hexagonal Y8Pd (space group #189) by SevenNet-l3i5 (machine-learned potential) → E_f -0.2 eV atom⁻¹
tetragonal Mn2Pd3Al (space group #99), antiferromagnetic order between adjacent (101) planes by r2SCAN (remark: doubtful: it includes the strain energy of another functional's geometry) → energy referenced to the solution from a ferromagnetic initial guess -90.45 meV per Mn atom
tetragonal TiW (space group #123) by r2SCAN → volume per atom 16 Å^3/atom
γ-trigermanium tetranitride (space group #227), -1.6% biaxial strain parallel to (110) by HSE06 → density 6.798 g/cc, average nearest-neighbour interatomic distance 1.893 Å, shortest N–neighbor distance in the first coordination shell 1.859 Å, largest N–ligand distance in the first coordination shell 1.975 Å, (110) out-of-plane strain 0.749 %; vs measured: unstrained Ge3N4 (γ, spinel, Fd-3m): density = 6.57 g/cm³
rhombohedral PtN2O2 (space group #166), +2.4% uniaxial strain parallel to [1-100] by r²SCAN+D3(BJ) → volume per atom 14 Å^3/atom
hexagonal Ru2BC (space group #187) by r2SCAN (remark: doubtful: the average over energy may be far from the value at the Fermi level itself, and can even change the other way) → mean density of states in a window of roughly ±0.4 eV centred on EF 0.362 states/eV per atom
tetragonal xenon(II) fluoride (space group #139) by HSE06+D3 → volume per atom 23 Å^3/atom
orthorhombic Ag2HgSnS2Te2 (space group #42) by PET-MAD-S 1.6 (machine-learned potential) → volume per atom 29 Å^3/atom
triclinic HfSnMo2O10 (space group #2) by MACE-MPA-0 (machine-learned potential) (remark: without LO-TO splitting) → ω_max(Γ) 906 cm-1
NaCdBr3 (space group R-3) by PBEsol (remark: without LO-TO splitting) → ω_max(Γ) 162 cm-1
tetragonal Ti3Mo2Ru5 (space group #123) by MACE-MPA-0 (machine-learned potential) → lowest q = 0 optical phonon frequency ν_opt (minus sign if imaginary) 33.35 cm-1
orthorhombic Y2Cu2Cd (space group #71), constrained to the La2Cu2Cd lattice by r2SCAN → mean density of states in a window of roughly ±0.2 eV centred on EF 0.664 states/eV per atom
TiCo2As2 (space group P-3m1), +1.5% uniaxial strain along [1-100] by r²SCAN+rVV10 → mean density of states in a window of roughly ±0.2 eV centred on EF 0.736 states/eV per atom
tetragonal Li2SrGeSe4 (space group #121), under an applied pressure of 2 GPa by LDA → volume per atom 22 Å^3/atom
orthorhombic LaYAl2O6 (space group #44), under an applied pressure of 12 GPa by vdW-DF-cx → electron effective mass m* 0.73 m_0
trigonal Cs2YScSe4 (space group #164), (11-20)-plane biaxial strain: +3.6%, cell clamped out of plane by HSE06 → average nearest-neighbour interatomic distance 3.059 Å, shortest Sc–neighbor distance in the first coordination shell 2.806 Å, largest Sc–ligand distance in the first coordination shell 2.865 Å